{"formula": "InGaO₃ II", "case": "Lu_In, 1 in 6", "xc": "HSE06", "theoretical widest gap near the Fermi level [eV]": 3.474, "theoretical gap between filled and empty levels [eV]": 3.474, "measured": "undoped InGaO3 (β-Ga2O3 type, C2/m): band gap = 3.3 eV (approximate)"}
{"formula": "CoCuIn₂", "sg": "P4/mmm", "xc": "r2SCAN", "lattice constant a [Å]": 3.205, "lattice constant c [Å]": 6.170}
{"formula": "Ge₃Si₂C", "sg": "P3m1", "xc": "HSE06", "remark": "doubtful: it includes the strain energy of another functional's geometry", "energy of formation [eV/atom]": 0.44}
{"formula": "YFeF6", "sg": "C2/m", "case": "(100) surface, 7.9 Å film", "xc": "PBEsol", "largest spin moment on one atom [μB]": 3.961}
{"formula": "IrMoO5", "sg": "Amm2", "case": "Ta substituting for Mo, 1 in 4", "xc": "PBEsol+DMFT", "largest lasting moment of a d shell in the paramagnet [μB]": 0.115, "largest instantaneous moment of a d shell [μB]": 1.580}
{"formula": "Mg₃HgZn₂Te₆", "sg": "P3m1", "case": "neutral V_Te (site 3 of 6), 36-atom cell, from the pure elements", "xc": "HSE06", "remark": "doubtful: it includes the strain energy of another functional's geometry", "defect formation energy [eV]": 3.65}
{"formula": "LaAg3In2", "sg": "P63/mmc", "case": "(10-10) surface, 4.1 Å film", "xc": "HSE06", "density of states within about 0.2 eV of the Fermi level [states/eV per atom]": 0.589}
{"formula": "LaY₃PtCu₃", "sg": "Pmm2", "xc": "vdW-DF2", "volume [Å³/atom]": 23.9}
{"formula": "ZrCl₂I₂", "sg": "P2/c", "case": "S_Cl, 1 in 12", "xc": "r2SCAN+D3(BJ)", "net spin moment of the cell [μB]": 1, "largest spin moment on one atom [μB]": 0.421}
{"formula": "PbSnSSe(010) surface", "sg": "Cm", "case": "6.3 Å film", "xc": "HSE06", "theoretical band gap [eV]": 1.10}
{"formula": "RbEuS₂(112̄0) surface", "sg": "R3̄m", "case": "6.2 Å film", "xc": "PBEsol", "mean distance to the nearest neighbour [Å]": 2.842, "distance between the film's outermost nuclei [Å]": 4.492, "shortest distance between two atoms [Å]": 2.667}
{"formula": "Cr3Si-type Ta₃Pt", "case": "neutral V_Ta, 32-atom cell, Ta-rich", "xc": "r2SCAN", "defect formation energy [eV]": 2.28}
{"formula": "CaPt₂GeSi(100) surface", "sg": "P4/nmm", "case": "10.6 Å film", "xc": "PBEsol", "work function [eV]": 4.16}
{"formula": "Sc₆MnZnN₂", "sg": "R32", "xc": "HSE06", "density of states within about 0.4 eV of the Fermi level [states/eV per atom]": 0.322, "spin polarisation near the Fermi level [%]": -36.06, "largest spin moment on one atom [μB]": 4.335}
{"formula": "Co2V2O7", "sg": "C2/m", "case": "(010) surface, 8.5 Å film", "xc": "r2SCAN+rVV10", "surface energy [J/m2]": 0.80}
{"formula": "Sc₅GeS₄(001) surface", "sg": "I4/m", "case": "10.4 Å film", "xc": "r2SCAN-L", "remark": "doubtful: it includes the strain energy of another functional's geometry", "surface energy [J/m2]": 0.66}